Compound	Symmetry	Case	Method	Tensile surface stress averaged over directions [N/m]
SnV4O12	C2	(001)-oriented surface, outermost layer O, subsurface a half layer of V and O	DFT (r2SCAN)	-0.8
Zr2Pt2GaBi	I-42d	(001)-oriented surface, outermost layer a half layer of Pt, subsurface Zr2GaBi	DFT (r2SCAN)	1.6
La2NiScO6	P21/c	(10-1)-oriented surface, outermost layer O, subsurface O and O	r²SCAN+U	2.8
BaMnSb2	I4/mmm	(101) surface, ending in half a plane of Sb over Sb and Mn	r²SCAN+rVV10	0.2
melilite-type Sr2CoGe2O7	-	(100)-oriented surface, outermost layer O, subsurface Sr	r²SCAN+U	0.9
B2 TiRu	-	(110)-oriented surface, outermost layer TiRu, subsurface TiRu	DFT (r2SCAN)	2.6
niobium tin carbide MAX phase	P63/mmc	(10-10)-oriented surface, outermost layer Sn (out of Nb2Sn), subsurface 2 Nb (out of Nb2Sn) and 2 C	DFT (r2SCAN)	1.7
Ag2AsOF5	Imm2	(110)-oriented surface, outermost layer F, subsurface Ag	DFT (r2SCAN)	-0.1
TaNb3Ru4	P4/mmm	(100) surface, ending in half a plane of Ru over TaNb3	DFT (r2SCAN)	1.8
RuAl2	Fddd	(111)-oriented surface, outermost layer Al, subsurface Al and Ru	DFT (r2SCAN)	3.4
ordered Sr0.8Ca0.2Te	I4/mmm	(112)-oriented surface, outermost layer a half layer of CaTe, subsurface SrTe	r²SCAN+rVV10	0.5
GdPd2Si	Pnma	(100)-oriented surface, outermost layer Gd, subsurface Si	DFT (r2SCAN)	1.6
Sc4In2O	I4/mmm	(001) surface, ending in Sc over In	DFT (r2SCAN)	0.3
MnRu	Pm-3m	(110)-oriented surface, outermost layer MnRu, subsurface MnRu	DFT (r2SCAN)	1.4
SrBiO2Br	Cmcm	(130) surface, ending in BiO2Br over Sr	DFT (r2SCAN)	0.4
La4As2O3S6	Iba2	(010)-oriented surface, outermost layer a half layer of O, subsurface LaS	DFT (r2SCAN)	0.3
Co3Al2B2	Cmmm	(110) surface, ending in Al over B	DFT (r2SCAN)	-0.5
ScPdGa2	Cmcm	(010)-oriented surface, outermost layer Pd, subsurface 2 Ga	DFT (r2SCAN)	1.6
ordered Mg0.25Hg0.25Cd0.5S	I-42m	(001)-oriented surface, outermost layer a half layer of Cd, subsurface 2 S	r²SCAN+rVV10	-0.1
BaScPd2Ga2	P-3m1	(10-11) surface, ending in half a plane of Sc over Pd	DFT (r2SCAN)	0.0
AgIn2AsTe2	I-4m2	(001)-oriented surface, outermost layer a half layer of Ag, subsurface Te	r²SCAN+rVV10	0.0
stannite silver zinc tin sulfide	-	(001)-oriented surface, outermost layer a half layer of Ag, subsurface 2 S	DFT (r2SCAN)	-0.4
BiGaAl2O6	C2/c	(110)-oriented surface, outermost layer O, subsurface Bi	DFT (r2SCAN)	3.9
CrSiF6	P-1	(010)-oriented surface, outermost layer F, subsurface 2 F	r²SCAN+U	0.4